Formula  Space group  System  Functional  Remark  Surface energy σ [J/m2]
cubic Ni2B(311) surface  Fm-3m, No. 225  8.7 Å film  PET-OMat-S (machine-learned potential)  -  2.47
monoclinic Sn2Ge3Se4Te(010) surface  Cm, No. 8  6.1 Å film  PET-MAD-S 1.6 (machine-learned potential)  -  0.39
C54 TiGe2(110) surface  Fddd, No. 70  6.5 Å film  HSE12  doubtful: it includes the strain energy of another functional's geometry  1.35
trigonal Mg2Cd2S3Te(11-20) surface  P3m1, No. 156  4.2 Å film  r2SCAN+D3(BJ)  -  0.46
FePt2Au  R-3m  (11-20) surface, 5.5 Å film  HSE06 hybrid DFT  doubtful: it includes the strain energy of another functional's geometry  1.63
HfZrCTe  P-3m1  (11-20) surface, 3.5 Å film  r2SCAN meta-GGA  -  1.23
tetragonal TmNi2P2(100) surface  I4/mmm, No. 139  3.8 Å film  r2SCAN meta-GGA  -  1.50
tetragonal BaMn2Bi2(101) surface  I4/mmm, No. 139  8.6 Å film  SevenNet-0 (machine-learned potential)  not the ground state  0.43
tetragonal Pt2Ag3(001) surface  P4_2/m, No. 84  8.0 Å film  r2SCAN+SOC  doubtful: it includes the strain energy of another functional's geometry  1.45
Mg3VRh4  R-3m  (10-10) surface, 5.0 Å film  r2SCAN meta-GGA  -  2.02
TaSe4  P4/mcc  (110) surface, 12.5 Å film  GAM  doubtful: it includes the strain energy of another functional's geometry  -0.13
orthorhombic Ti2TaCo3(001) surface  Imma, No. 74  17.6 Å film  HSE06 hybrid DFT  doubtful: it includes the strain energy of another functional's geometry  2.62